Crystal & System & Theory & Remark & Energy of the transition state less that on the clean surface, both relative to the gas [eV] \\
\hline
elementary step SiH4* → SiH3* + H* on O-covered Mo(110) with 10.7 preadsorbed O atoms per nm² & periodic surface cell of 1.12 square nanometres & rev-vdW-DF2 & this method missed its lab check on clean surfaces' barriers; the layer has a lower arrangement that the search missed; it binds differently on the clean surface; the clean surface's value is doubtful & 2.22 \\
reaction H2* → 2 H* on Ru(0001) precovered with 1.9 dmbd per nm² & 1.59 nm² cell, dmbd: 2,3-dimethylbutadiene & optB88-vdW//rev-vdW-DF2 & the same calculation in rev-vdW-DF2 missed its lab check on clean surfaces' barriers; the clean surface's cell may differ in width & 0.10 \\